Simulation summary

At the DFT-r2SCAN level, AgInSiS4 (No. 82) shows an average phonon frequency of the Ag atoms of 70 1/cm, an average phonon frequency of the In atoms of 122 1/cm, an average phonon frequency of the Si atoms of 388 1/cm and an average phonon frequency of the S atoms of 255 1/cm.
According to r2SCAN+SOC, MgGaN (P4/nmm) (remark: The undoped crystal's own electrons and holes change the coefficient by 10 μV/K or more up to 10²¹ per cm³ at 300 K, up to 10²¹ at 600 K and up to 10²¹ at 900 K, and the second set's often at heavier doping and lower temperature too. Those values, of which some even have their sign reversed, hang on the overlap, and on giving electrons and holes the same relaxation time. r2SCAN can close a real gap) has a Seebeck coefficient at zero doping and T = 300 K of -1 uV/K, a Seebeck coefficient at zero doping and T = 600 K of -4 uV/K and a Seebeck coefficient at zero doping and T = 900 K of -6 uV/K.